First-principles data

PET-OMAD-S+D3(BJ) (machine-learned potential) predicts that cadmoselite (CdSe) (uniaxial [0001] strain of +2%) has a strain energy of 1.963 meV per atom and a stress along the uniaxial loading direction (positive for tension) of 1.177 GPa.

DFT-PBE gives Fe2 Ni1 Rh1 (space group P4/mmm, no. 123) (uniaxial [001] strain of +1.5%) an atomic volume of 13 Å³/atom.

PBE+D3(BJ) predicts that alpha-CsPbI3 (pressurized to 2 GPa) (remark: without LO-TO splitting) has an ω_max(Γ) of 108 cm⁻¹.

DFT-PBEsol predicts that C1 Hf1 N1 Nb1 (space group R3m, no. 160) has an atomic volume of 11 Å³/atom.

DFT-PBE gives La1 Nb2 O8 Y1 (space group C2, no. 5) (uniaxial [010] strain of -1%) an atomic volume of 13 Å³/atom.

DFT-PBE gives C1 Hf1 N3 Zr3 (space group Amm2, no. 38) a DOS within ~0.2 eV of E_F of 0.260 states/eV per atom.

DFT-PBE predicts that Ni5 Pt1 (space group Pmmm, no. 47) has a net spin moment of 0.6 Bohr magnetons per atom.

DFT (LDA) predicts that CoAg (space group P3m1) (-1.5% biaxial strain in the (0001) plane, other dimensions held) has a DOS within ~0.2 eV of E_F of 0.613 states/eV per atom, a mean magnitude of the group velocity on the Fermi surface of 4.535 10⁵ m/s, a spin polarisation in the vicinity of the Fermi level of -47.75 % and a maximum atom-resolved spin moment of 1.623 μB.

SCAN predicts that rocksalt SiC (space group Fm-3m, no. 225) has a DOS within ~0.2 eV of E_F of 0.113 states/eV per atom.

When BaPbO3 (perovskite type) is measured, the density is 8.352 g/cm³ (X-ray cell volume). DFT (r2SCAN) predicts that tetragonal BaPbO3 (space group I4/mcm) has a lattice constant a of 6.022 angstrom, a unit-cell parameter c of 8.726 angstrom, a density of 8.240 g/cm3 and a mean nearest-neighbour distance of 2.293 angstrom.

In experiments on unstrained Cs2CrCl4 (tetragonal, I4/mmm), a = 5.215, c = 16.46 Å. DFT-PBEsol gives Cs2CrCl4 (space group I4/mmm) (+2% biaxial strain in the (001) plane) a lattice constant a of 5.134 angstrom, a unit-cell parameter c of 16.29 angstrom, a density of 3.554 g/cm3, a mean nearest-neighbour distance of 2.739 angstrom, a minimum distance from Cr to its nearest neighbors of 2.383 angstrom and a first-shell Cr bond distance (max.) of 2.567 angstrom.

DFT-PBE predicts that K2WO4 (space group C2/m) (at 9 GPa) has an electron band mass of 4.36 mₑ.